Calculated properties

| Formula | Case | Theory | Remark | log10 of the reverse rate coefficient in s⁻¹ per surface site at 300 °C, for unit coverages of the reacting species |
|---|---|---|---|---|
| HCHO* decomposition to HCO* and H* on the (0001) face of ruthenium carrying 2.5 acetylacetonate groups per square nanometer | 1.59 nm² cell, acac: acetylacetonate | harmonic transition-state theory on RPBE//rev-vdW-DF2 | an adsorbed state may be short-lived | 3.4 |
| the reaction HCOOH* → COOH* + H* on Mo(110) precovered with 10.7 CO per nm² | 1.12 nm² cell | harmonic transition-state theory on RPBE//rev-vdW-DF2 | the barrier may be too high, as the path starts above the reactants' lowest state | 4.0 |